Computed values

According to r2SCAN, LaZnPO (P4/nmm) has a computed Kane energy of the transition across the least direct gap of 0.00 eV and a computed height of the onset of absorption above the band gap of 1.24 eV.

At the r2SCAN level, MgTi2Rh2Sn2 (I-42d) shows a computed Kane energy of the transition across the least direct gap of 0.01 eV.

At the r2SCAN level, cadmium metaarsenate (P-31m, No. 162) shows a computed Kane energy of the transition across the least direct gap of 0.76 eV.

According to r2SCAN+rVV10, AuCsSe$_3$ (C2/c, No. 15) has a computed Kane energy of the transition across the least direct gap of 0.33 eV.

According to r2SCAN+rVV10, NiK$_2$Cl$_6$ (Fm-3m, No. 225) has a computed Kane energy of the transition across the least direct gap of 0.00 eV and a computed height of the onset of absorption above the band gap of 0.71 eV.

At the r2SCAN+rVV10 level, lutetium cadmium indium selenide (LuCdInSe3) (Cmcm, no. 63) shows a computed Kane energy of the transition across the least direct gap of 0.98 eV and a computed height of the onset of absorption above the band gap of 0.18 eV.

At the r2SCAN+rVV10 level, sodium niobium telluride (NaNbTe2) (P63/mmc, no. 194) shows a computed Kane energy of the transition across the least direct gap of 1.83 eV.

At the r2SCAN level, Al$_3$AsSeS$_2$ (Pm, No. 6) (gap: HSE06, wavelength: 589, thickness: 500) shows a computed Kane energy of the transition across the least direct gap of 0.10 eV.

At the r2SCAN level, Hf$_2$ON$_2$ (Ibca, No. 73) shows a computed Kane energy of the transition across the least direct gap of 0.00 eV.

At the r2SCAN level, LaLi$_3$Sb$_2$ (P-3m1, No. 164) shows a computed Kane energy of the transition across the least direct gap of 1.77 eV.

According to r2SCAN, Sn$_4$O$_9$P$_2$ (I-4, No. 82) has a computed Kane energy of the transition across the least direct gap of 1.92 eV.

According to r2SCAN+rVV10, monoclinic Cu$_2$SiS$_3$ has a computed Kane energy of the transition across the least direct gap of 1.22 eV.

At the r2SCAN+rVV10 level, K$_2$RbAs (Fm-3m, No. 225) shows a computed Kane energy of the transition across the least direct gap of 6.38 eV and a computed height of the onset of absorption above the band gap of 0.07 eV.

According to r2SCAN, BeZnCaN$_2$ (Fmmm, No. 69) has a computed Kane energy of the transition across the least direct gap of 0.01 eV.

At the r2SCAN+rVV10 level, BaNb2WSe6 (R32) shows a computed Kane energy of the transition across the least direct gap of 1.47 eV and a computed height of the onset of absorption above the band gap of 0.11 eV.

According to r2SCAN, ScCuSrSe$_3$ (Cmcm, No. 63) has a computed Kane energy of the transition across the least direct gap of 0.03 eV.